HSE06 hybrid DFT run on cubic IrPt7 (Fm-3m, no. 225), neutral vacancy on the Ir sublattice, 32-atom supercell, Pt-rich conditions (remark: doubtful: it includes the strain energy of another functional's geometry) finished: defect formation energy = 1.3 eV
HSE06 hybrid DFT run on rhombohedral Fe3PtNi4 (R-3m, no. 166), neutral vacancy on the Pt sublattice, supercell size: 32 atoms, reference: pure elements (remark: doubtful: it includes the strain energy of another functional's geometry) finished: defect formation energy = 3.4 eV
DFT-LDA run on monoclinic ordered Sn0.125Ge0.625Si0.25 (Pm, no. 6), neutral Ge-on-Sn antisite defect, supercell size: 32 atoms, reference: pure elements (remark: doubtful: it includes the strain energy of another functional's geometry) finished: defect formation energy = -0.3 eV
AM05 run on hexagonal ScTiSnN (P63mc, no. 186), neutral Ti-on-Sn antisite defect, supercell size: 32 atoms, reference: pure elements (remark: doubtful: it includes the strain energy of another functional's geometry) finished: defect formation energy = 1.5 eV